Formula & Space group & Method & Electron effective mass [m0] \\
\hline
Ba$_2$Sr$_2$Ti$_2$Se$_5$S$_3$ & P1, #1 & DFT-r2SCAN & 1.48 \\